First-principles data

crystal & space group & functional & field-gradient asymmetry (V$_{xx}$ − V$_{yy}$)/V$_{zz}$ at the Ti nucleus & nuclear quadrupole coupling constant (NQCC) of titanium-49 [MHz] \\
\hline
Ti3O & P-31c & r2SCAN+rVV10 & 0.75 & 9.96 \\
hexagonal BaLaTi$_{2}$S$_{6}$ & #187 & r2SCAN+rVV10 & 0.00 & 29.11 \\
tistarite (Ti$_{2}$O$_{3}$) & - & r2SCAN+rVV10 & 0.00 & 16.70 \\
cubic Ti$_{3}$AuO & #221 & r2SCAN+rVV10 & 0.00 & 6.60 \\
hexagonal ScTi$_{2}$O$_{3}$ & #189 & r2SCAN+rVV10 & 0.00 & 8.37 \\